{"formula": "Cd3SnPb2As3Sb3", "sg": "Cm", "xc": "vdW-DF3-opt1", "remark": "doubtful: it includes the strain energy of another functional's geometry", "energy of mixing from CdSnAsSb and CdPbAsSb in the R3m structure [meV/atom]": -0.709}